We ran r²SCAN+rVV10 on a 3-atom Ag cluster on Mo(110), with half a layer of O in threefold hollows (2×1) (lowest flat-lying form) and found that its shortest intracluster Ag–Ag distance is 2.77 angstrom, its min. distance to a surface molybdenum atom is 2.80 angstrom, its Q_Bader of the cluster is -0.11 e, its net spin magnetisation of the cluster by Hirshfeld partitioning is 0.0 Bohr magnetons and its energy to detach the cluster from the support with its shape held frozen (positive if bound) is 5.18 eV.